Computed values

At the r2SCAN+D3(BJ)-ATM level, the (111) Y6In2N surface (Fm-3m, no. 225) (22.1 Å thick) shows a surface energy γ of 1.2 J m-2. According to DFT-r2SCAN, the (10-10) wurtzite CdSe surface (P63mc, no. 186) (11.2 Å thick) has a surface energy γ of 0.3 J m-2. At the DFT-PBEsol level, the (010) surface of BaSr4Ca8 (C2/m) (8.5 Å film) shows a surface energy γ of 0.4 J m-2. At the DFT-PBEsol level, the (100) Ba2Cu3Se2O2 surface (I4/mmm, no. 139) (6.0 Å thick) shows a surface energy γ of 0.8 J m-2. At the r2SCAN+rVV10 level, the (110) ScNi2Al surface (Fm-3m, no. 225) (6.3 Å thick) shows a surface energy γ of 1.8 J m-2. At the mBEEF level, the (001) surface of TiIrGe (Pnma) (11.0 Å film) (remark: doubtful: it includes the strain energy of another functional's geometry) shows a surface energy γ of 2.3 J m-2. According to DFT-r2SCAN, the (001) BaCuBSe3 surface (C2/m, no. 12) (21.2 Å thick) has a surface energy γ of 0.2 J m-2. According to DFT-HSE06, the (001) surface of VP4 (C2/c) (5.4 Å film) (remark: doubtful: it includes the strain energy of another functional's geometry) has a surface energy γ of 1.0 J m-2. At the DFT-r2SCAN level, the (10-10) V2CrB6 surface (P6/mmm, no. 191) (4.4 Å thick) (remark: doubtful: it includes the strain energy of another functional's geometry) shows a surface energy γ of 3.3 J m-2. According to DFT-HSE06, the (11-20) Ag2Cu7 surface (R-3, no. 148) (4.6 Å thick) (remark: doubtful: it includes the strain energy of another functional's geometry) has a surface energy γ of 1.2 J m-2. At the DFT-HSE06 level, the (110) Li4UO5 surface (I4/m, no. 87) (14.2 Å thick) shows a surface energy γ of 0.5 J m-2. According to DFT-PBEsol, the (110) MnFe4Al3 surface (P4/mmm, no. 123) (4.0 Å thick) has a surface energy γ of 2.3 J m-2. At the r2SCAN+D3(BJ) level, the (10-10) CdCN2 surface (R-3m, no. 166) (4.1 Å thick) shows a surface energy γ of 1.2 J m-2. According to r2SCAN+D3(BJ)-ATM, the (10-10) NiAs-type NbS surface (P63/mmc, no. 194) (14.1 Å thick) has a surface energy γ of 1.2 J m-2. At the DFT-PBEsol level, the (100) surface of Ta5Mo4 (I4/mmm) (14.5 Å film) shows a surface energy γ of 3.7 J m-2. At the TM level, the (10-10) surface of Pd2AuZn6 (P-62m) (12.7 Å film) (remark: doubtful: it includes the strain energy of another functional's geometry) shows a surface energy γ of 1.6 J m-2. According to DFT-r2SCAN, the (100) TlSe-type InGaSe2 surface (I4/mcm, no. 140) (4.1 Å thick) has a surface energy γ of 0.3 J m-2. According to DFT-PBEsol, the (10-10) Mg3La3PdIn2 surface (P-62m, no. 189) (19.8 Å thick) has a surface energy γ of 1.1 J m-2. According to AM05, the (110) PtNiCu3 surface (Imm2, no. 44) (6.3 Å thick) (remark: doubtful: it includes the strain energy of another functional's geometry) has a surface energy γ of 2.0 J m-2. According to HISS, the (100) SrZnSb2 surface (I4/mmm, no. 139) (6.5 Å thick) (remark: doubtful: it includes the strain energy of another functional's geometry) has a surface energy γ of 0.7 J m-2. According to DFT-HSE06, the (100) UAsS surface (P4/nmm, no. 129) (9.5 Å thick) (remark: doubtful: it includes the strain energy of another functional's geometry) has a surface energy γ of 0.9 J m-2. At the PET-OMat-S (machine-learned potential) level, the (010) Pb3Zn2S2Te3 surface (Cm, no. 8) (8.2 Å thick) shows a surface energy γ of 0.2 J m-2. At the DFT-r2SCAN level, the (11-20) surface of wurtzite MnTe (P63mc) (6.6 Å film) (remark: not the ground state; doubtful: it includes the strain energy of another functional's geometry) shows a surface energy γ of 0.4 J m-2. At the DFT-HSE06 level, the (101) RuRh4Al5 surface (P4/mmm, no. 123) (11.7 Å thick) (remark: doubtful: it includes the strain energy of another functional's geometry) shows a surface energy γ of 2.9 J m-2.